Calculations on a freestanding (100)-oriented Hf0.5Zr0.5O2 thin film 8 cation layers thick, cut from the ferroelectric orthorhombic Pca2_1 phase (polar axis c, Hf and Zr in alternate planes, in-plane lattice relaxed, with areas as cut, bare, faces named by its polarization as cut) with r²SCAN+rVV10 (remark: not checked against measurements; the film left that phase as it relaxed, and what it became depends on the search) yield an average cation Bader charge in cation layer 7 (counted from the positive polar surface) of 2.65 e and an average cation Bader charge in cation layer 8 (counted from the positive polar surface) of 2.61 e.
With r²SCAN+rVV10, we obtain for a freestanding (011)-oriented HfO2 thin film 8 cation layers thick, cut from the ferroelectric orthorhombic Pca2_1 phase (polar axis c, 1×2 cell, with 1 × (OH⁻ added on the positive face and H⁺ added on the negative face) per 74 Å² cell) (remark: not checked against measurements) an average cation Bader charge in cation layer 7 (counted from the positive polar surface) of 2.66 e and an average cation Bader charge in cation layer 8 (counted from the positive polar surface) of 2.60 e.
With r²SCAN+rVV10, we obtain for a freestanding (001)-oriented ZrO2 thin film 8 cation layers thick, cut from the ferroelectric orthorhombic Pca2_1 phase (polar axis c, with 2 × (O replaced by 2 F) on each face per 27 Å² cell, faces named by its polarization as cut) (remark: not checked against measurements; the film left that phase as it relaxed, and what it became depends on the search) an average cation Bader charge in cation layer 7 (counted from the positive polar surface) of 2.68 e and an average cation Bader charge in cation layer 8 (counted from the positive polar surface) of 2.78 e.